Simulation summary

With DD-PBE0 on HSE06 geometries, we obtain for a substitutional copper impurity at the hafnium site (Cu$_{\mathrm{Hf}}$) in hafnon (HfO$_{4}$Si) (charge -1, spin 1, about C2v symmetry, nucleus: Cu with 6 O at 1.99 to 2.18 Å, part of the defect and with the most spin) (remark: not checked against measurements) a quadrupole coupling eQVzz/h of ⁶³Cu of -5.03 MHz.

With PBEsol on HSE06 geometries, we obtain for interstitial copper (Cu$_{\mathrm{i}}$) in diamond cubic Si (Fd$\bar{3}$m) (charge 0, spin 1/2, about Td symmetry, nucleus: Cu with 10 Si at 2.42 to 2.76 Å, part of the defect and with the most spin) (remark: not checked against measurements; probably depends on the cell's size) a quadrupole coupling eQVzz/h of ⁶³Cu of 0.00 MHz.

With r2SCAN on HSE06 geometries, we obtain for N on O's site next to interstitial Cu in alpha-Al2O3 (R-3c) (charge +2, spin 1, about C1 symmetry, nucleus: Cu with 5 O at 1.93 to 2.01 Å, 1 N at 1.94 Å and 2 Al at 2.26 to 2.28 Å, part of the defect and with the most spin) (remark: not checked against measurements) a quadrupole coupling eQVzz/h of ⁶³Cu of 49.2 MHz.

With DD-PBE0 on HSE06 geometries, we obtain for the copper-lanthanum pair (Cu$_{\mathrm{i}}$–La$_{\mathrm{Hf}}$) in monoclinic HfO$_{2}$ (charge -1, spin 1/2, about C1 symmetry, nucleus: Cu with 3 O at 1.94 to 2.23 Å and 4 Hf at 2.59 to 2.77 Å, part of the defect and with the most spin) (remark: not checked against measurements; this charge is never the stable one) a quadrupole coupling eQVzz/h of ⁶³Cu of -52.3 MHz.

With DFT-HSE06, we obtain for Hf on Si's site next to interstitial Cu in alpha-quartz SiO2 (P3221) (charge +2, spin 1/2, about C1 symmetry, nucleus: Cu with 4 O at 1.89 to 2.24 Å, part of the defect and with the most spin) (remark: not checked against measurements) a quadrupole coupling eQVzz/h of ⁶³Cu of -78.7 MHz and a field-gradient asymmetry η of 0.88.

With PBEsol on HSE06 geometries, we obtain for a Cu atom occupying a B lattice site in c-boron nitride (charge -1, spin 1/2, about Cs symmetry, nucleus: Cu with 4 N at 1.81 to 1.82 Å, part of the defect and with the most spin) (remark: not checked against measurements) a quadrupole coupling eQVzz/h of ⁶³Cu of 32.3 MHz.